DFT results

When O vacancy with added N near the amorphous ZrO2/amorphous Al2O3 interface (d_int = 0.1 Å (in a-Al2O3, from interface #1)) is calculated with r²SCAN (remark: one site in one model; the glass itself may hold the carrier; the passivant doesn't stay bonded at the defect; a nearby site is lower; a lower state of another sort isn't counted; includes a wider rearrangement of the stack; an unsure charge correction; its depth differs with its charge; the same calculation in HSE06 missed its lab check), the (+5/+4) charge transition level above the VBM of amorphous ZrO2 is 0.33 eV.

We ran HISS on interstitial O near the interface of amorphous ZrO2 on amorphous SiO2 (0.8 Å into the amorphous ZrO2 from interface 1, bonded to 2 O at charge +2, bonded to 3 Zr at charge -2) (remark: one site in one model; a metastable level in HSE06; not converged with the cell's size; its depth differs with its charge; the same calculation in HSE06 missed its lab check) and found that its (+2/+1) charge transition level above the VBM of amorphous ZrO2 is 2.06 eV.